{"compound": "Al2SbAs", "space_group": "P-4m2", "system": "point defect Pd_Al, an ordered alloy", "method": "r2SCAN+rVV10 with HSE06 band edges", "zero phonon line (hole capture at charge -1) [eV]": 0.86, "relaxation energy (hole capture at charge -1) [eV]": 0.17, "mean phonon energy (hole capture at charge -1) [meV]": 22, "lower bound on the Huang Rhys factor (hole capture at charge -1)": 7.4, "classical barrier to nonradiative capture (hole capture at charge -1) [eV]": 0.72, "emission width at 300 K (hole capture at charge -1) [eV]": 0.23}